Simulation summary

We ran r²SCAN+rVV10 on a Si atom (in H4NSi; bonded to 2 H and N, and to N of the surface) of the adsorbed product of the step N-SiH2I* + NH3 → N-SiH2(NH2)* + HI (earlier: SiH2I2 binds at N-H and loses I as HI) on Si₃N₄(0001) (β phase, NH₂: 6.0 nm⁻², NH: 6.0 nm⁻²) (coverage 0.67 per nm²) (remark: the product may have lower forms) and found that its silicon–hydrogen bond length is 1.49 Å, its silicon–nitrogen bond length is 1.73 Å, its bond length between adsorbate Si and surface N is 1.70 Å and its vertical offset Δz from the highest non-H atom of the pre-adsorption surface is 1.6 Å.
We ran r2SCAN meta-GGA on P substituting for Ti at the coincidence interface of C54 TiSi2(001) with Ti-terminated TiN(111) (substituting for Ti 0.9 Å from the interface plane, one solute atom per 1.38 nm², matched at 7:19 surface cells, rotated by 4.2°, TiN strained by -3.1% and -3.6%, with a the shortest axis and c the longest) (remark: not checked against measurements; an idealized interface, with no sites tried inside the TiN; the host has moments that may be an artifact; the interface was relaxed in a higher electronic state; the solute relaxes over 1 Å off that site) and found that its E_seg vs. substitutional solute in bulk TiSi₂ (E_seg < 0: segregation favored) is -3.25 eV.